According to GFN1-xTB (tight binding), a neutral C-on-Ge antisite (next to 3 C) in Ge3C (P3m1) (36-atom cell) has an electronic density of states near the Fermi level (within about 0.4 eV) of 0.333 states/eV per atom.

At the GGA-PBE level, the point defect Se_S in S4 Tl3 V1 (I-43m, No. 217) (1 in 16) (remark: doubtful: it includes the strain energy of another functional's geometry) shows a ΔE_sub of 0.29 eV.